[DFT-r2SCAN] 4H-SiC (P63mc), F on C's site next to Si on C's site, 4H polytype, charge +3, C1 symmetry, atom: the defect's F, with 2 Si as neighbours (remark: the structure may be metastable in r2SCAN): Si–F–Si valence angle = 116 deg